Ca3Gd4O9 (space group R3) | DFT-r2SCAN | average phonon frequency of the Ca atoms: 208 cm⁻¹ | average phonon frequency of the Gd atoms: 141 cm⁻¹ | average phonon frequency of the O atoms: 350 cm⁻¹
β-brass (CuZn) (space group Pm-3m, No. 221) | DFT-r2SCAN | average phonon frequency of the Cu atoms: 143 cm⁻¹ | average phonon frequency of the Zn atoms: 155 cm⁻¹
monoclinic FeOSe (space group P2_1/c, No. 14) | DFT-r2SCAN | average phonon frequency of the Fe atoms: 158 cm⁻¹ | average phonon frequency of the O atoms: 312 cm⁻¹ | average phonon frequency of the Se atoms: 156 cm⁻¹
tetragonal Ba2MnZn2As2O2 (space group I4/mmm, No. 139) | DFT-r2SCAN | average phonon frequency of the Ba atoms: 101 cm⁻¹ | average phonon frequency of the Mn atoms: 181 cm⁻¹ | average phonon frequency of the Zn atoms: 128 cm⁻¹ | average phonon frequency of the As atoms: 151 cm⁻¹ | average phonon frequency of the O atoms: 291 cm⁻¹
molybdomenite (lead selenite) | r2SCAN+rVV10 | average phonon frequency of the Pb atoms: 67 cm⁻¹ | average phonon frequency of the Se atoms: 251 cm⁻¹ | average phonon frequency of the O atoms: 384 cm⁻¹
tetragonal HgBeS2 (space group I-42d, No. 122) | DFT-r2SCAN | average phonon frequency of the Hg atoms: 61 cm⁻¹ | average phonon frequency of the Be atoms: 467 cm⁻¹ | average phonon frequency of the S atoms: 266 cm⁻¹
hexagonal SrIn2As2 (space group P6_3/mmc, No. 194) | r2SCAN+rVV10 | average phonon frequency of the Sr atoms: 113 cm⁻¹ | average phonon frequency of the In atoms: 114 cm⁻¹ | average phonon frequency of the As atoms: 154 cm⁻¹
trigonal AgMgIrF6 (space group P-31c, No. 163) | DFT-r2SCAN | average phonon frequency of the Ag atoms: 86 cm⁻¹ | average phonon frequency of the Mg atoms: 333 cm⁻¹ | average phonon frequency of the Ir atoms: 172 cm⁻¹ | average phonon frequency of the F atoms: 318 cm⁻¹
monoclinic La3Fe2O10 (space group C2/m, No. 12) | r2SCAN+U | average phonon frequency: 318 cm⁻¹ | Debye temperature θ_D from the average phonon frequency: 611 K | width of the largest phonon bandgap: 0 cm⁻¹ | ZPVE: 59.2 meV atom⁻¹ | gravimetric heat capacity at constant volume (298 K): 0.435 J/(g K)
monoclinic LiBa2Fe2N3 (space group C2/c, No. 15) | DFT-r2SCAN | average phonon frequency of the Li atoms: 383 cm⁻¹ | average phonon frequency of the Ba atoms: 96 cm⁻¹ | average phonon frequency of the Fe atoms: 233 cm⁻¹ | average phonon frequency of the N atoms: 416 cm⁻¹
tetragonal Sr2Cu3O4Br2 (space group I4/mmm, No. 139) | DFT-r2SCAN | average phonon frequency of the Sr atoms: 125 cm⁻¹ | average phonon frequency of the Cu atoms: 215 cm⁻¹ | average phonon frequency of the O atoms: 384 cm⁻¹ | average phonon frequency of the Br atoms: 93 cm⁻¹
orthorhombic La3GaOS5 (space group Pnma, No. 62) | DFT-r2SCAN | average phonon frequency of the La atoms: 115 cm⁻¹ | average phonon frequency of the Ga atoms: 182 cm⁻¹ | average phonon frequency of the O atoms: 333 cm⁻¹ | average phonon frequency of the S atoms: 226 cm⁻¹
rhombohedral SnP2S6 (space group R3, No. 146) | r2SCAN+rVV10 | average phonon frequency of the Sn atoms: 128 cm⁻¹ | average phonon frequency of the P atoms: 406 cm⁻¹ | average phonon frequency of the S atoms: 246 cm⁻¹
rhombohedral Sc3In3ZrSe8 (space group R-3m, No. 166) | r2SCAN+rVV10 | average phonon frequency of the Sc atoms: 196 cm⁻¹ | average phonon frequency of the In atoms: 54 cm⁻¹ | average phonon frequency of the Zr atoms: 147 cm⁻¹ | average phonon frequency of the Se atoms: 134 cm⁻¹
D03-ordered Fe3Co | DFT-r2SCAN | average phonon frequency of the Fe atoms: 235 cm⁻¹ | average phonon frequency of the Co atoms: 227 cm⁻¹
Ca2NI (space group P63/mmc) | DFT-r2SCAN | average phonon frequency of the Ca atoms: 191 cm⁻¹ | average phonon frequency of the N atoms: 331 cm⁻¹ | average phonon frequency of the I atoms: 90 cm⁻¹
monoclinic NaGaCr2O8 (space group C2/m, No. 12) | DFT-r2SCAN | average phonon frequency of the Na atoms: 164 cm⁻¹ | average phonon frequency of the Ga atoms: 216 cm⁻¹ | average phonon frequency of the Cr atoms: 453 cm⁻¹ | average phonon frequency of the O atoms: 454 cm⁻¹
rhombohedral GaCr(BO3)2 (space group R-3, No. 148) | r2SCAN+U | average phonon frequency of the Ga atoms: 228 cm⁻¹ | average phonon frequency of the Cr atoms: 321 cm⁻¹ | average phonon frequency of the B atoms: 905 cm⁻¹ | average phonon frequency of the O atoms: 557 cm⁻¹
tetragonal MgIn2GeN4 (space group I-42m, No. 121) | DFT-r2SCAN | average phonon frequency of the Mg atoms: 314 cm⁻¹ | average phonon frequency of the In atoms: 164 cm⁻¹ | average phonon frequency of the Ge atoms: 268 cm⁻¹ | average phonon frequency of the N atoms: 543 cm⁻¹
monoclinic NiGeSe3 (space group C2/m, No. 12) | r2SCAN+rVV10 | average phonon frequency of the Ni atoms: 201 cm⁻¹ | average phonon frequency of the Ge atoms: 200 cm⁻¹ | average phonon frequency of the Se atoms: 155 cm⁻¹
double perovskite Sr2InOsO6 | DFT-r2SCAN | average phonon frequency of the Sr atoms: 133 cm⁻¹ | average phonon frequency of the In atoms: 186 cm⁻¹ | average phonon frequency of the Os atoms: 197 cm⁻¹ | average phonon frequency of the O atoms: 401 cm⁻¹
rhombohedral ZnSc2GeO6 (space group R3, No. 146) | DFT-r2SCAN | average phonon frequency of the Zn atoms: 164 cm⁻¹ | average phonon frequency of the Sc atoms: 285 cm⁻¹ | average phonon frequency of the Ge atoms: 267 cm⁻¹ | average phonon frequency of the O atoms: 452 cm⁻¹
tetragonal In2AsP (space group P-4m2, No. 115) | r2SCAN+rVV10 | average phonon frequency of the In atoms: 121 cm⁻¹ | average phonon frequency of the As atoms: 178 cm⁻¹ | average phonon frequency of the P atoms: 285 cm⁻¹
tetragonal Mg2B25 (space group P-4n2, No. 118) | DFT-r2SCAN | average phonon frequency: 667 cm⁻¹ | Debye temperature θ_D from the average phonon frequency: 1279 K | width of the largest phonon bandgap: 75 cm⁻¹ | ZPVE: 124.0 meV atom⁻¹ | gravimetric heat capacity at constant volume (298 K): 0.992 J/(g K)